1. intermetallic Mg3CuAg4 (#21): PET-OMAD-S (machine-learned potential) isotropic shear modulus μ (Hill approximation) 28.27 GPa, Hill Young's modulus E_H 75.90 GPa, highest zone-center phonon frequency of the computed cell 298.1 cm⁻¹, energy relative to the composition-weighted average of Mg3Cu5 and Mg3Ag5 in their C222 forms 12.11 meV/atom, Poisson's ratio ν_H in the Hill approximation 0.342, polycrystalline longitudinal elastic wave velocity v_l 4.074 km/s